According to HSE06, P21/c HfO$_{2}$ with 18.8% of the cations replaced by Pr, charge-balanced by O vacancies at 4.69% site concentration (stress-free, one quasi-random Hf26Pr6O61 cell) (remark: not checked against measurements) has a shortest edge of the pseudocubic cell of 5.227 Å, a middle edge of the pseudocubic cell of 5.257 Å and a longest edge of the pseudocubic cell of 5.358 Å.
According to r²SCAN, non-polar orthorhombic (Pbcn) HfO2 with S on 1.56% of the anion sites (stress-free, Hf32O63S cell) (remark: not checked against measurements) has a shortest edge of the pseudocubic cell of 4.927 Å, a middle edge of the pseudocubic cell of 5.232 Å and a longest edge of the pseudocubic cell of 5.747 Å.